Compound & Case & Functional & Remark & Result \\
\hline
gas-phase reaction SiCl4(SMe2) → SiCl4 + Me2S & - & CCSD(T)//PBE0-D3(BJ) & not checked against measurements; a ligand is only loosely held & bond dissociation enthalpy at 298 K 9.8 kJ/mol \\
gas-phase reaction Y(iPr-fmd)3 → Y(iPr-fmd)2 + iPr-fmd & iPr-fmd: N,N'-diisopropylformamidinato & r²SCAN-D4//PBE0-D3(BJ) & not checked against measurements; the functionals disagree widely & bond dissociation enthalpy at 298 K 477.2 kJ/mol \\
gas-phase reaction B(nPr)Cl2 → BCl2 + nPr & - & r²SCAN-D4//PBE0-D3(BJ) & not checked against measurements & bond dissociation enthalpy at 298 K 394.3 kJ/mol \\
the gas-phase reaction PH2(iBu) → PH2 + iBu & - & CCSD(T)//PBE0-D3(BJ) & - & bond dissociation enthalpy at 298 K 289.7 kJ/mol \\
gas-phase reaction BCl3(NCMe) → BCl3 + MeCN & NCMe: acetonitrile & CCSD(T)//PBE0-D3(BJ) & - & bond dissociation enthalpy at 298 K 28.4 kJ/mol \\
gas-phase reaction SiH2F2 → SiH2F + F & - & ωB97M-V//PBE0-D3(BJ) & - & bond dissociation enthalpy at 298 K 663.0 kJ/mol; Gibbs free energy of reaction at 298 K and 1 bar 619 kJ/mol; Gibbs free energy of reaction at 500 K and 1 bar 589 kJ/mol; Gibbs free energy of reaction at 700 K and 1 bar 559 kJ/mol \\
gas-phase reaction Mo(NtBu)2(OtBu)2 → Mo(NtBu)2(OtBu) + OtBu & - & r²SCAN-D4//PBE0-D3(BJ) & not checked against measurements & bond dissociation enthalpy at 298 K 391.4 kJ/mol \\
gas-phase reaction Ag(hfac)(NCMe) → Ag(hfac) + MeCN & NCMe: acetonitrile, hfac: hexafluoroacetylacetonato & r²SCAN-D4//PBE0-D3(BJ) & not checked against measurements & bond dissociation enthalpy at 298 K 111.6 kJ/mol \\
gas-phase reaction Sc(vinyl)Cl2 → ScCl2 + vinyl & - & r²SCAN-D4//PBE0-D3(BJ) & not checked against measurements & bond dissociation enthalpy at 298 K 325.6 kJ/mol \\
the gas-phase reaction SiCl2(PMe3) → SiCl2 + PMe3 & - & ωB97M(2)//PBE0-D3(BJ) & not checked against measurements & bond dissociation enthalpy at 298 K 102.0 kJ/mol \\
gas-phase reaction SnMe3(NEt2) → SnMe2(NEt2) + Me & - & ωB97M(2)//PBE0-D3(BJ) & - & bond dissociation enthalpy at 298 K 285.3 kJ/mol \\
gas-phase reaction LaCp2(SiH3) → LaCp2 + SiH3 & - & CCSD(T)//PBE0-D3(BJ) & not checked against measurements; a large T1 diagnostic & bond dissociation enthalpy at 298 K 261.3 kJ/mol \\
gas-phase reaction Ga(allyl)Me2 → GaMe2 + allyl & - & PBE0-D3(BJ) & not checked against measurements & bond dissociation enthalpy at 298 K 239.4 kJ/mol; reaction entropy change at 298 K, 1 bar 160 J/(mol K) \\
gas-phase reaction WMe6 → WMe5 + Me & - & CCSD(T)//PBE0-D3(BJ) & - & bond dissociation enthalpy at 298 K 157.1 kJ/mol \\
the gas-phase reaction AlHCl2 → AlHCl + Cl & - & PBE0-D3(BJ) & not checked against measurements & bond dissociation enthalpy at 298 K 480.1 kJ/mol; reaction entropy change at 298 K, 1 bar 135 J/(mol K) \\
gas-phase reaction MoEtCl5 → MoCl5 + Et & - & ωB97M-V//PBE0-D3(BJ) & unsure, as CCSD(T) disagrees & bond dissociation enthalpy at 298 K 38.9 kJ/mol; Gibbs free energy of reaction at 298 K and 1 bar -17 kJ/mol; Gibbs free energy of reaction at 500 K and 1 bar -56 kJ/mol; Gibbs free energy of reaction at 700 K and 1 bar -94 kJ/mol \\
gas-phase reaction ZnCl(NHEt) → ZnCl + NHEt & - & ωB97M-V//PBE0-D3(BJ) & not checked against measurements & bond dissociation enthalpy at 298 K 309.4 kJ/mol; Gibbs free energy of reaction at 298 K and 1 bar 264 kJ/mol; Gibbs free energy of reaction at 500 K and 1 bar 231 kJ/mol; Gibbs free energy of reaction at 700 K and 1 bar 198 kJ/mol \\
the gas-phase reaction HfCp(OiPr)3 → HfCp(OiPr)2 + OiPr & - & ωB97M(2)//PBE0-D3(BJ) & not checked against measurements & bond dissociation enthalpy at 298 K 479.4 kJ/mol \\
gas-phase reaction InCl2(SH) → InCl2 + SH & - & r²SCAN-D4//PBE0-D3(BJ) & not checked against measurements & bond dissociation enthalpy at 298 K 282.2 kJ/mol \\
the gas-phase reaction SiCl2 → SiCl + Cl & - & ωB97M(2)//PBE0-D3(BJ) & - & bond dissociation enthalpy at 298 K 436.3 kJ/mol \\
the gas-phase reaction TeMeF → TeMe + F & - & ωB97M-V//PBE0-D3(BJ) & spin-orbit coupling is treated only roughly & bond dissociation enthalpy at 298 K 346.6 kJ/mol; Gibbs free energy of reaction at 298 K and 1 bar 312 kJ/mol; Gibbs free energy of reaction at 500 K and 1 bar 287 kJ/mol; Gibbs free energy of reaction at 700 K and 1 bar 262 kJ/mol \\
the gas-phase reaction TeHBr → TeH + Br & - & ωB97M-V//PBE0-D3(BJ) & spin-orbit coupling is treated only roughly & bond dissociation enthalpy at 298 K 189.7 kJ/mol; Gibbs free energy of reaction at 298 K and 1 bar 159 kJ/mol; Gibbs free energy of reaction at 500 K and 1 bar 138 kJ/mol; Gibbs free energy of reaction at 700 K and 1 bar 116 kJ/mol \\
gas-phase reaction ZrCl3(OEt) → ZrCl3 + OEt & - & r²SCAN-D4//PBE0-D3(BJ) & not checked against measurements & bond dissociation enthalpy at 298 K 468.6 kJ/mol \\
the gas-phase reaction Pd(PMe3)3 → Pd(PMe3)2 + PMe3 & - & r²SCAN-D4//PBE0-D3(BJ) & not checked against measurements & bond dissociation enthalpy at 298 K 89.5 kJ/mol \\